Computed values

According to PBEsol, Ga2PSb in P-4m2 (P-4m2 ordered phase, 33% dissimilar pairs) has a theoretical direct gap E_g,dir of 0.259 eV.

At the HSE06@PBE level, HfZr3O8 in Pmm2 (-1.2% [001] uniaxial strain) shows a theoretical direct gap E_g,dir of 6.166 eV.

According to GW (G0W0 from PBEsol), cubic SrTiO3 in Pm-3m has a theoretical direct gap E_g,dir of 3.847 eV. Measurements on it find a smallest direct gap of 3.75 eV (cubic perovskite, Γ-Γ).

At the PBE0@PBE level, CdZnSn2O6 in R3 ((10-10) plane strained biaxially by +1.5%) shows a theoretical direct gap E_g,dir of 3.760 eV.

At the HSE03 level, YAl4BN6 in P3m1 shows a theoretical direct gap E_g,dir of 3.493 eV.

According to revPBE, K4ZnAs2 in R-3m has a theoretical direct gap E_g,dir of 0.893 eV.

According to GW (G0W0 from PBE), InGa2AlSb4 in Pmm2 has a theoretical direct gap E_g,dir of 0.703 eV.

According to LDA, Cd3Pb5O8 in Imm2 has a theoretical direct gap E_g,dir of 1.314 eV.